Simulation summary

compound	system	method	remark	energy of the transition state relative to the gas-phase reactant [eV]
*H2O2 → *OOH + *H on C6H6*-precovered Mo(110), 1.7 C6H6* nm⁻²	1.75 nm² cell	rev-vdW-DF2	this method missed its lab check on clean surfaces' barriers; only an estimate, as no saddle converged; a reactant or product has no intact minimum	-0.66